DFT results

* Na₂MgBr₄ (sodium magnesium bromide) in Cmmm, wavelength: 589: HSE06 with independent particles, at 589 nm real part of the refractive index at 589 nm from HSE06 bands (provided the direct gap exceeds the photon energy) 1.71, 589 nm birefringence with the HSE06 hybrid functional (if the photon energy is less than the direct gap) 0.016